Computed values

Q: What does r2SCAN+rVV10//rev-vdW-DF2 give for the reaction COH* → CO* + H* on Mo(111) (remark: the same calculation in rev-vdW-DF2 missed its lab check)?
A: The intrinsic activation energy of the surface step, from the adsorbed reactant is 0.42 eV.

Q: What does rev-vdW-DF2 give for the reaction cyclo[C(CC)CHCHC(CO)CHCH]* → cyclo[C(CC)CHCHCCHCH]* + CO* on Ru(10-11) (remark: this method missed its lab check)?
A: The intrinsic activation energy of the surface step, from the adsorbed reactant is 0.93 eV.

Q: What does RPBE//rev-vdW-DF2 give for BBB(a) → B2(a) + B(a) on the Rh(111) facet?
A: The intrinsic activation energy of the surface step, from the adsorbed reactant is 0.62 eV.

Q: What does rev-vdW-DF2 give for the reaction Ir(hfac)(CO)2* → Ir(hfac)(CO)* + CO* on Ir(211) (hfac: hexafluoroacetylacetonate) (remark: this method missed its lab check)?
A: The intrinsic activation energy of the surface step, from the adsorbed reactant is 0.02 eV and the transition-state energy referenced to the vapor-phase reactant is -4.18 eV.